| Compound | Symmetry | Theory | Result |
|---|---|---|---|
| Ra4Hf3TiO12 | P4/mmm | G0W0@r²SCAN | hole Fermi-surface complexity factor from one-shot GW 1.0; assured Nv*K* for holes from single-shot GW 0.9; assured valence-band density of states effective mass in the G0W0 approximation 1.60 m_e |
| langasite-type Ca3Ga3TaSi2O14 | - | G0W0@r²SCAN | hole Fermi-surface complexity factor from one-shot GW 3.3; G₀W₀ quasiparticle hole mass in the direction of largest mass 19.52 m_e; assured Nv*K* for holes from single-shot GW 3.3; assured valence-band density of states effective mass in the G0W0 approximation 4.41 m_e |
| geikielite (MgTiO3) | - | G0W0@r²SCAN | hole Fermi-surface complexity factor from one-shot GW 7.7; minimum directional hole effective mass (G₀W₀) 3.80 m_e; G₀W₀ quasiparticle hole mass in the direction of largest mass 4.78 m_e; assured Nv*K* for holes from single-shot GW 3.3; assured valence-band density of states effective mass in the G0W0 approximation 9.43 m_e |
| Ag4HgGe2S7 | Cc, No. 9 | G0W0@r²SCAN | hole Fermi-surface complexity factor from one-shot GW 2.0; minimum directional hole effective mass (G₀W₀) 0.90 m_e; G₀W₀ quasiparticle hole mass in the direction of largest mass 5.97 m_e; assured Nv*K* for holes from single-shot GW 1.4; assured valence-band density of states effective mass in the G0W0 approximation 2.08 m_e |
| LiCaBi | Pnma | G0W0@r²SCAN | hole Fermi-surface complexity factor from one-shot GW 1.0; minimum directional hole effective mass (G₀W₀) 0.11 m_e; G₀W₀ quasiparticle hole mass in the direction of largest mass 0.46 m_e; assured Nv*K* for holes from single-shot GW 1.0; assured valence-band density of states effective mass in the G0W0 approximation 0.20 m_e |
| zinc-blende MgTe | - | G0W0@r²SCAN | hole Fermi-surface complexity factor from one-shot GW 2.2; minimum directional hole effective mass (G₀W₀) 0.96 m_e; G₀W₀ quasiparticle hole mass in the direction of largest mass 0.96 m_e; assured Nv*K* for holes from single-shot GW 2.2; assured valence-band density of states effective mass in the G0W0 approximation 1.61 m_e |
| BaIn2P2 | P21/m | G0W0@r²SCAN | hole Fermi-surface complexity factor from one-shot GW 1.6; minimum directional hole effective mass (G₀W₀) 0.46 m_e; G₀W₀ quasiparticle hole mass in the direction of largest mass 1.27 m_e; assured Nv*K* for holes from single-shot GW 1.6; assured valence-band density of states effective mass in the G0W0 approximation 0.93 m_e |
| La3AlO6 | R-3 | G0W0@r²SCAN | hole Fermi-surface complexity factor from one-shot GW 3.7; minimum directional hole effective mass (G₀W₀) 4.51 m_e; G₀W₀ quasiparticle hole mass in the direction of largest mass 7.64 m_e; assured Nv*K* for holes from single-shot GW 3.7; assured valence-band density of states effective mass in the G0W0 approximation 12.13 m_e |
| Sr3Al3TaSi2O14 | P321 | G0W0@r²SCAN | hole Fermi-surface complexity factor from one-shot GW 4.9; minimum directional hole effective mass (G₀W₀) 0.99 m_e; G₀W₀ quasiparticle hole mass in the direction of largest mass 33.55 m_e; assured Nv*K* for holes from single-shot GW 4.3; assured valence-band density of states effective mass in the G0W0 approximation 6.12 m_e |
| MgTiN2 | R-3m | G0W0@r²SCAN | hole Fermi-surface complexity factor from one-shot GW 1.8; minimum directional hole effective mass (G₀W₀) 0.40 m_e; G₀W₀ quasiparticle hole mass in the direction of largest mass 2.23 m_e; assured Nv*K* for holes from single-shot GW 1.8; assured valence-band density of states effective mass in the G0W0 approximation 0.82 m_e |
| phoenicochroite (Pb2CrO5) | - | G0W0@r²SCAN | hole Fermi-surface complexity factor from one-shot GW 2.7; minimum directional hole effective mass (G₀W₀) 1.50 m_e; assured Nv*K* for holes from single-shot GW 2.7; assured valence-band density of states effective mass in the G0W0 approximation 4.47 m_e |
| AgV3O8 | P2_1/m, No. 11 | G0W0@r²SCAN | hole Fermi-surface complexity factor from one-shot GW 2.0; minimum directional hole effective mass (G₀W₀) 3.61 m_e; G₀W₀ quasiparticle hole mass in the direction of largest mass 39.1 m_e; assured Nv*K* for holes from single-shot GW 1.6; assured valence-band density of states effective mass in the G0W0 approximation 7.69 m_e |
| ordered MgSe0.5S0.5 | R-3m, No. 166 | G0W0@r²SCAN | hole Fermi-surface complexity factor from one-shot GW 1.8; minimum directional hole effective mass (G₀W₀) 0.46 m_e; G₀W₀ quasiparticle hole mass in the direction of largest mass 6.65 m_e; assured Nv*K* for holes from single-shot GW 1.8; assured valence-band density of states effective mass in the G0W0 approximation 0.99 m_e |
| CaAl2P2 | P63/mmc | G0W0@r²SCAN | hole Fermi-surface complexity factor from one-shot GW 1.8; minimum directional hole effective mass (G₀W₀) 0.13 m_e; G₀W₀ quasiparticle hole mass in the direction of largest mass 0.85 m_e; assured Nv*K* for holes from single-shot GW 1.8; assured valence-band density of states effective mass in the G0W0 approximation 0.44 m_e |
| ordered In0.5Al0.5N | Pna2_1, No. 33 | G0W0@r²SCAN | hole Fermi-surface complexity factor from one-shot GW 1.4; minimum directional hole effective mass (G₀W₀) 1.44 m_e; G₀W₀ quasiparticle hole mass in the direction of largest mass 2.99 m_e; assured Nv*K* for holes from single-shot GW 1.4; assured valence-band density of states effective mass in the G0W0 approximation 2.61 m_e |
| Sr3Ga3SbSi2O14 | P321, No. 150 | G0W0@r²SCAN | hole Fermi-surface complexity factor from one-shot GW 2.3; minimum directional hole effective mass (G₀W₀) 7.75 m_e; G₀W₀ quasiparticle hole mass in the direction of largest mass 10.21 m_e; assured Nv*K* for holes from single-shot GW 1.8; assured valence-band density of states effective mass in the G0W0 approximation 9.07 m_e |
| zinc-blende GaN | F-43m, No. 216 | G0W0@r²SCAN | hole Fermi-surface complexity factor from one-shot GW 3.9; minimum directional hole effective mass (G₀W₀) 0.94 m_e; G₀W₀ quasiparticle hole mass in the direction of largest mass 0.94 m_e; assured Nv*K* for holes from single-shot GW 3.9; assured valence-band density of states effective mass in the G0W0 approximation 2.33 m_e |
| CaGa2P2 | P6_3/mmc, No. 194 | G0W0@r²SCAN | hole Fermi-surface complexity factor from one-shot GW 1.4; minimum directional hole effective mass (G₀W₀) 0.10 m_e; G₀W₀ quasiparticle hole mass in the direction of largest mass 0.47 m_e; assured Nv*K* for holes from single-shot GW 1.4; assured valence-band density of states effective mass in the G0W0 approximation 0.27 m_e |
| ordered Ga0.5Al0.5N | P3m1, No. 156 | G0W0@r²SCAN | hole Fermi-surface complexity factor from one-shot GW 1.5; minimum directional hole effective mass (G₀W₀) 1.36 m_e; G₀W₀ quasiparticle hole mass in the direction of largest mass 3.15 m_e; assured Nv*K* for holes from single-shot GW 1.5; assured valence-band density of states effective mass in the G0W0 approximation 2.23 m_e |
| AgMg2GaS4 | I-42m, No. 121 | G0W0@r²SCAN | hole Fermi-surface complexity factor from one-shot GW 3.3; minimum directional hole effective mass (G₀W₀) 2.08 m_e; G₀W₀ quasiparticle hole mass in the direction of largest mass 4.43 m_e; assured Nv*K* for holes from single-shot GW 3.3; assured valence-band density of states effective mass in the G0W0 approximation 5.57 m_e |
| langasite-type Sr3Ga3NbSi2O14 | - | G0W0@r²SCAN | hole Fermi-surface complexity factor from one-shot GW 5.0; minimum directional hole effective mass (G₀W₀) 1.10 m_e; G₀W₀ quasiparticle hole mass in the direction of largest mass 18.5 m_e; assured Nv*K* for holes from single-shot GW 2.6; assured valence-band density of states effective mass in the G0W0 approximation 5.71 m_e |
| In2AlN3 | Cmc2_1, No. 36 | G0W0@r²SCAN | hole Fermi-surface complexity factor from one-shot GW 1.3; minimum directional hole effective mass (G₀W₀) 1.35 m_e; G₀W₀ quasiparticle hole mass in the direction of largest mass 1.87 m_e; assured Nv*K* for holes from single-shot GW 1.3; assured valence-band density of states effective mass in the G0W0 approximation 1.88 m_e |
| Ba4SrHf5O15 | R-3m, No. 166 | G0W0@r²SCAN | hole Fermi-surface complexity factor from one-shot GW 4.3; minimum directional hole effective mass (G₀W₀) 1.93 m_e; G₀W₀ quasiparticle hole mass in the direction of largest mass 1.97 m_e; assured Nv*K* for holes from single-shot GW 3.2; assured valence-band density of states effective mass in the G0W0 approximation 3.87 m_e |
| Li8TaNb7O24 | R3 | G0W0@r²SCAN | hole Fermi-surface complexity factor from one-shot GW 1.6; minimum directional hole effective mass (G₀W₀) 2.92 m_e; G₀W₀ quasiparticle hole mass in the direction of largest mass 5.73 m_e; assured Nv*K* for holes from single-shot GW 1.6; assured valence-band density of states effective mass in the G0W0 approximation 3.76 m_e |